Crystal  Space group  System  Functional  Remark  Result
HfBr3 on Hf/N-terminated HfN(100)  -  -  rev-vdW-DF2  this method missed its lab check  adsorption energy (negative if bound) -4.22 eV; formation energy (against Hf(s), HBr(g) and H2(g)) -6.74 eV
beta-Si3N4  P6_3/m  Zn interstitial (Zn_i)  G0W0 from r2SCAN + r2SCAN relaxation energies  a lower state may be missing; the host's gap may be too narrow; not converged with the cell's size; not checked against measurements  transition level above valence band (+2/+1) 2.77 eV; transition level above valence band (+1/0) 3.30 eV; transition level above valence band (0/-2) 5.62 eV